{"formula": "3R-S2W", "case": "freestanding sheet, 3L", "xc": "rev-vdW-DF2", "remark": "doubtful", "EA [eV]": 4.07}
{"formula": "Li3Au", "sg": "Fm-3m", "case": "Mg substituting for Li (next to 8 Li), 1 in 24", "xc": "DFT (PBEsol)", "remark": "doubtful", "ΔE_sub [eV]": -0.07}
{"formula": "Cl7Mn2Rb3", "sg": "#139", "case": "neutral missing chlorine atom (site 2 of 3), 24 atoms per supercell", "xc": "DFT (PBE)", "total magnetic moment per cell [μ_B]": 19.07, "largest local magnetic moment (spin contribution) [μ_B]": 4.222}
{"formula": "GeSiW (100)", "sg": "#129", "case": "11.4 Å thick film", "xc": "DFT (PBE)", "vacuum work function [eV]": 4.77}
{"formula": "hcp Cu (0001)", "case": "22.7 Å thick film", "xc": "r2SCAN meta-GGA", "surface energy [J m-2]": 1.56, "experiment": "Cu (Fm-3m): mean surface energy 1.72 J/m² (solid at melting point)"}
{"formula": "ordered Sn0.5Ge0.5 (100)", "sg": "#69", "case": "8.2 Å thick film", "xc": "r2SCAN+SOC", "remark": "doubtful", "electronic DOS in a window of about ±0.2 eV centered on the Fermi energy [states/eV per atom]": 0.419}
{"formula": "ordered Ge0.5Si0.5O2 (100)", "sg": "#31", "case": "8.3 Å thick film", "xc": "HSE06@PBE", "ionization energy [eV]": 8.30}
{"formula": "MoSTe", "case": "freestanding sheet", "xc": "DFT (PBE)", "lattice parameter a [Å]": 3.367, "mean NN distance [Å]": 2.533, "height difference Δz between the highest and lowest atoms [Å]": 3.376, "mean separation ⟨d⟩ between molybdenum and its 6 closest neighbors [Å]": 2.580}
{"formula": "rock-salt HfN (001)", "case": "4.5 Å thick film", "xc": "revPBE", "electronic DOS in a window of about ±0.2 eV centered on the Fermi energy [states/eV per atom]": 0.473}
{"formula": "CoCu2Ni", "sg": "#119", "case": "iron-for-cobalt substitution, 12.5% Fe substitution", "xc": "DFT (PBEsol)", "lattice parameter a [Å]": 3.533, "lattice parameter c [Å]": 6.975, "avg. dopant–NN distance (12 neighbors) [Å]": 2.494, "volume change per atom [%]": 0.349}
{"formula": "wurtzite AlN", "sg": "P63mc", "case": "neutral Al vacancy, 36-atom cell", "xc": "DFT (PBEsol)", "total magnetic moment per cell [μ_B]": 3, "largest local magnetic moment (spin contribution) [μ_B]": 0.434}
{"formula": "Co2FeMn", "sg": "#71", "xc": "DFT (PBE)", "net magnetic moment μ [Bohr magnetons per atom]": 2.22}